Formula; Symmetry; Case; Functional; Remark; Result; measured
LiBa2OsO6; Fm-3m; -; r2SCAN+U; -; magnetization M 0.10 μ_B/atom; -
tetragonal Mg12AsTe10Br; P-42m; -; r2SCAN+rVV10; -; magnetization M 0.00 μ_B/atom; -
rhombohedral Y8C3N; R-3m; -; r2SCAN+rVV10; -; "crystallographic density Dx 4.72 g/cm3; energy above the convex hull of competing phases 12 meV/atom; energy of cohesion 5.87 eV per atom; DOS at the Fermi level 0.49 per eV per atom"; -
tetragonal Hf4Zr2SiN8; I4/mmm; -; r2SCAN; -; computed VBM–CBM gap 0.00 eV; -
orthorhombic KMoO3; Cmmm; (111)-oriented surface; r2SCAN; perhaps lowered by a distortion; specific surface energy 0.35 J/m2; -
tetragonal Mg2VO3; I4/mmm; -; r2SCAN; -; B0 176 GPa; -
trigonal CaAl2SiN4; P3121; (10-11)-oriented surface; r2SCAN; may be polar; specific surface energy 2.42 J/m2; -
monoclinic NaGdAu14Se16; C2/m; -; r2SCAN+rVV10; -; ΔHf -0.28 eV per atom; -
orthorhombic ScCoP; Pnma; (101)-oriented surface; r2SCAN; -; "H2O adsorption energy (r2SCAN) -1.01 eV; NH3 adsorption energy (r2SCAN) -1.05 eV; ΔEad(H2O) − ΔEad(NH3) from DFT with r²SCAN 0.040 eV"; -
orthorhombic ordered Ge0.5Si0.5; Pnma; -; vdW-DF3-opt2; -; "crystallographic density Dx 3.87 g/cm3; energy above the convex hull of competing phases 31 meV/atom"; -
tetragonal Ba3Sr9Bi4I6Br6; P4/mmm; (100)-oriented surface; r2SCAN; -; specific surface energy 0.26 J/m2; -
hexagonal Pa2UTa3C6; P63/mcm; -; r2SCAN; -; "G 147 GPa; elastic modulus (E) 369 GPa"; -
Pt2InS3; P-3m1; -; HSE06; -; average volume per atom 20.8 Å^3/atom; -
orthorhombic Ag2ZrSiO5; Pnma; non-spin-polarized; r2SCAN; -; average volume per atom 12.8 Å^3/atom; -
tetragonal Mn3N; P4/nmm; (001)-oriented surface; r2SCAN; -; H2O adsorption energy ΔE_ads in the molecular state from r2SCAN -0.45 eV; -
Cu2Ni4(TeO6)(TeO3)2; P-1; -; r2SCAN+U; -; "G 28 GPa; elastic modulus (E) 73 GPa"; -
orthorhombic La5B4N9; Pbcm; -; HSE06; -; computed VBM–CBM gap 2.20 eV; -
TlBiO2; C2/c; -; r2SCAN; -; average volume per atom 21.9 Å^3/atom; -
trigonal calcium metatantalate; P-31m; -; HSE06; -; computed VBM–CBM gap 5.85 eV; CaTa2O6 (phase not stated): band gap 4.0 eV
triclinic Ag16Cd8SnGe8S31; P1; -; r2SCANh; -; ΔHf -0.44 eV per atom; -
Ir3Sb3Te8; Cmcm; -; r2SCAN; -; magnetization M 0.00 μ_B/atom; -
orthorhombic lanthanum tungsten nitride; Pca21; (114)-oriented surface; r2SCAN; may be polar; specific surface energy 1.62 J/m2; -
orthorhombic ZrMnP; Pnma; -; r2SCAN; -; "G 112 GPa; elastic modulus (E) 271 GPa"; -
rhombohedral Cu3GeNb3O11; R-3c; -; r2SCAN+U; -; computed VBM–CBM gap 1.78 eV; -